- reaction GaH2Br(g) → GaHBr(g) + H(g): ωB97M-V//ωB97X-D3(BJ) (remark: not checked against measurements) bond dissociation energy at 0 K 3.28 eV
- reaction ScI(g) → Sc(g) + I(g): CCSD(T)//ωB97X-D3(BJ) (remark: not checked against measurements; includes a large, rough spin-orbit shift; a ground state's spin is unsure) bond dissociation energy at 0 K 2.85 eV
- reaction Zr(GeH3)Cl3(g) → Zr(GeH3)Cl2(g) + Cl(g): r2SCAN-D4//ωB97X-D3(BJ) (remark: not checked against measurements) bond dissociation energy at 0 K 5.15 eV
- reaction AlClBr(g) → AlBr(g) + Cl(g): CCSD(T)//ωB97X-D3(BJ) (remark: not checked against measurements) bond dissociation energy at 0 K 2.98 eV
- In(OAc)(g) dissociating to In(g) and OAc(g): r2SCAN-D4//ωB97X-D3(BJ) (remark: not checked against measurements) bond dissociation energy at 0 K 4.09 eV
- the gas-phase dissociation Ge(tBu)Cl3 → Ge(tBu)Cl2 + Cl: B2GP-PLYP-D3(BJ)//ωB97X-D3(BJ) (remark: not checked against measurements) bond dissociation energy at 0 K 3.99 eV
- gas-phase dissociation YHEt2 → YHEt + C2H5: CCSD(T)//ωB97X-D3(BJ) (remark: not checked against measurements) bond dissociation energy at 0 K 2.89 eV
- loss of SH from Nb(SH)3 to give Nb(SH)2 in the gas phase: CCSD(T)//ωB97X-D3(BJ) (remark: not checked against measurements; the neutral has a lower form) bond dissociation energy at 0 K 3.54 eV
- reaction CF3CN(g) → CF3C(g) + N(g), parent molecule: trifluoroacetonitrile: r2SCAN-D4//ωB97X-D3(BJ) (remark: not checked against measurements) bond dissociation energy at 0 K 9.04 eV
- gas-phase dissociation Mo(NtBu)2H2 → Mo(NtBu)H2 + NtBu: r2SCAN-D4//ωB97X-D3(BJ) (remark: not checked against measurements; the double hybrid and the other functionals disagree) bond dissociation energy at 0 K 5.06 eV
- reaction AlH2I(g) → AlHI(g) + H(g): r2SCAN-D4//ωB97X-D3(BJ) (remark: not checked against measurements) bond dissociation energy at 0 K 3.31 eV
- gas-phase dissociation MgCl(OiPr) → Mg(OiPr) + Cl: CCSD(T)//ωB97X-D3(BJ) (remark: not checked against measurements) bond dissociation energy at 0 K 4.79 eV
- reaction Si(O)HBr(g) → SiHBr(g) + O(g): r2SCAN-D4//ωB97X-D3(BJ) (remark: not checked against measurements) bond dissociation energy at 0 K 6.17 eV
- reaction SbHF2(g) → SbHF(g) + F(g): B2GP-PLYP-D3(BJ)//ωB97X-D3(BJ) (remark: not checked against measurements) bond dissociation energy at 0 K 4.61 eV
- reaction C2H5Br(g) → CH2BrCH2(g) + H(g), parent molecule: bromoethane: PBE0-D3(BJ)//ωB97X-D3(BJ) (remark: not checked against measurements) bond dissociation energy at 0 K 4.06 eV
- reaction ScF(g) → Sc(g) + F(g): CCSD(T)//ωB97X-D3(BJ) (remark: not checked against measurements) bond dissociation energy at 0 K 6.27 eV
- gas-phase dissociation SiEtF → SiF + C2H5: B2GP-PLYP-D3(BJ)//ωB97X-D3(BJ) (remark: not checked against measurements) bond dissociation energy at 0 K 2.94 eV
- reaction SnCl2Br(g) → SnClBr(g) + Cl(g): ωB97M-V//ωB97X-D3(BJ) (remark: not checked against measurements) bond dissociation energy at 0 K 1.91 eV
- the gas-phase dissociation HfClBr → HfCl + Br: CCSD(T)//ωB97X-D3(BJ) (remark: not checked against measurements) bond dissociation energy at 0 K 4.46 eV
- gas-phase dissociation AsH(OMe) → AsH + OCH3: PBE0-D3(BJ)//ωB97X-D3(BJ) (remark: not checked against measurements) bond dissociation energy at 0 K 2.67 eV
- gas-phase dissociation SiH3(OtBu) → SiH2(OtBu) + H: B2GP-PLYP-D3(BJ)//ωB97X-D3(BJ) (remark: not checked against measurements) bond dissociation energy at 0 K 3.82 eV
- gas-phase dissociation Mo(NtBu)2(OH)2 → Mo(NtBu)(OH)2 + NtBu: r2SCAN-D4//ωB97X-D3(BJ) (remark: not checked against measurements; a ground state's spin is unsure) bond dissociation energy at 0 K 4.75 eV
- the gas-phase dissociation BOBr → BO + Br: B2GP-PLYP-D3(BJ)//ωB97X-D3(BJ) (remark: not checked against measurements) bond dissociation energy at 0 K 4.34 eV
- reaction TiOF2(g) → TiF2(g) + O(g): PBE0-D3(BJ)//ωB97X-D3(BJ) (remark: not checked against measurements) bond dissociation energy at 0 K 6.48 eV
- gas-phase dissociation GeMe(SiH3) → GeMe + SiH3: PBE0-D3(BJ)//ωB97X-D3(BJ) (remark: not checked against measurements) bond dissociation energy at 0 K 2.37 eV
- reaction RhHCl(g) → RhCl(g) + H(g): CCSD(T)//ωB97X-D3(BJ) (remark: not checked against measurements) bond dissociation energy at 0 K 2.60 eV
- loss of OH from LaH2(OH) to give LaH2 in the gas phase: PBE0-D3(BJ)//ωB97X-D3(BJ) (remark: not checked against measurements) bond dissociation energy at 0 K 5.26 eV
- the gas-phase dissociation MoClI → MoI + Cl: r2SCAN-D4//ωB97X-D3(BJ) (remark: not checked against measurements) bond dissociation energy at 0 K 3.90 eV
- the gas-phase dissociation HfF3(NMe2) → HfF2(NMe2) + F: B2GP-PLYP-D3(BJ)//ωB97X-D3(BJ) (remark: not checked against measurements) bond dissociation energy at 0 K 6.87 eV
- the gas-phase dissociation Sc(NH2)2 → Sc(NH2) + NH2: B2GP-PLYP-D3(BJ)//ωB97X-D3(BJ) (remark: not checked against measurements; spin-contaminated) bond dissociation energy at 0 K 3.95 eV
- gas-phase dissociation BH(OiPr) → B(OiPr) + H: B2GP-PLYP-D3(BJ)//ωB97X-D3(BJ) (remark: not checked against measurements) bond dissociation energy at 0 K 2.38 eV
- gas-phase dissociation Rh(acac)3 → Rh(acac)2 + acac, acac: acetylacetonato: PBE0-D3(BJ)//ωB97X-D3(BJ) (remark: not checked against measurements) bond dissociation energy at 0 K 2.85 eV